gaseous As(NH2), name: amidoarsenic / ωB97M-V//ωB97X-D3(BJ) / As 4p share of the extra electron's orbital in the relaxed anion: 96 % / root-mean-square radius of the extra electron's orbital in the relaxed anion: 1.9 Å
formation of NO* and N* from N2O* on the Ru(0001) slab with EtCp preadsorbed at a surface density of 1.9 nm⁻², A = 1.59 nm² / RPBE//rev-vdW-DF2 / activation barrier from the adsorbed reactant: 0.13 eV / reverse activation barrier from the separately adsorbed products: 2.74 eV / energy of the transition state relative to the gas-phase reactant: 0.04 eV
surface reaction Al(CH3)2Cl(ads) + RhCl(PF3)2(ads) → Al(CH3)2Cl2(ads) + Rh(PF3)2(ads) on Al/Rh-terminated RhAl(110) / rev-vdW-DF2 (remark: this method missed its lab check; only an estimate, as no saddle converged; further bonds break past the saddle) / activation barrier from the separately adsorbed reactants: 1.38 eV
amorphous SiO2 with 4.1 OH/nm², reaction O-[C3H9Si]* + SiH(NMe2)3 → O-SiH(NMe2)2* + [C3H9Si]NMe2 (SiH(NMe2)3 = tris(dimethylamino)silane) at a full inhibitor layer of (dimethylamino)trimethylsilane (bound by SiMe3(NMe2) + H* → SiC3H9* + C2H7N; 2.8 per nm²), 1.45 nm² supercell, gas pressure 10 Pa / transition-state theory on rev-vdW-DF2//r²SCAN+rVV10 (remark: not checked against measurements; one patch of a glass that a learned potential made; the slab has a lower form; with estimated vibrations) / log10 of the rate constant of the reaction from the adsorbed state in s⁻¹ (250 °C): -16.5